Computed values

r2SCAN predicts that ordered Mg1.5Zn3.5Ga (space group R-3m, No. 166) has a volume of 16.5 Å³/atom.
r2SCAN+U+rVV10 gives Tl3CoBr5 (space group I4/mcm, No. 140) a mean electron mass of 5.40 m_e.
r2SCAN + spin-orbit coupling gives A-type Lu2O3 a valence spin splitting of 0.00 meV, a valence spin splitting coefficient α of 0.00 eV Å, a conduction spin splitting of 0.00 meV and a conduction spin splitting coefficient α of 0.00 eV Å.
HSE06 predicts that Na3GaAs2 (space group Ibam) has a calculated band gap of 1.47 eV.